| formula | space group | case | functional | remark | result |
|---|---|---|---|---|---|
| bixbyite In2O3 | Ia-3 | Fe on In's site, charge 0, spin 5/2, on the In site with 6 O at a mean 2.19 Å, about C2 symmetry, nucleus: In with 6 O at 2.13 to 2.24 Å, 3.83 Å from the atom with the most spin, mean of 2 alike | HSE | the sign means little, as η is near 1 | CQ(¹¹⁵In) -103 MHz; asymmetry parameter η 0.99 |
| GaInO4Zn | No. 10 | manganese incorporated on the gallium sublattice, Ga and Zn ordered in rows, charge +1, spin 3/2, about Cs symmetry, nucleus: In with 6 O at 2.13 to 2.26 Å, 3.62 Å from the atom with the most spin, mean of 2 alike | DD-PBE0 on HSE06 geometries | the sign means little, as η is near 1 | CQ(¹¹⁵In) -164 MHz |
| wurtzite ZnO | P63mc | In on Zn's site next to a vacancy of Zn, charge +1, spin 1, about Cs symmetry, nucleus: In with 4 O at 1.99 to 2.14 Å, part of the defect, 4.57 Å from the atom with the most spin | HSE | the sign means little, as η is near 1 | CQ(¹¹⁵In) 229 MHz; asymmetry parameter η 0.93 |